EAM (force field) predicts that CoCu2Ag (P2/m, #10) has a G_VRH of 31.23 GPa, a VRH Young's modulus of 86.53 GPa, a ν (Hill average) of 0.386, a polycrystalline longitudinal elastic wave velocity vl of 4.278 km/s, a polycrystalline transverse sound velocity of 1.846 km/s and a ΘD (elastic) of 262.0 K. PET-OMAD-S (machine-learned potential) predicts that In2GaP3 (P3m1, #156) has a G_VRH of 33.59 GPa, a VRH Young's modulus of 86.60 GPa, a single-crystal elastic constant C11 of 118.0 GPa, a single-crystal elastic constant C12 of 45.01 GPa, a single-crystal elastic constant C13 of 38.96 GPa and a single-crystal elastic constant C33 of 133.9 GPa.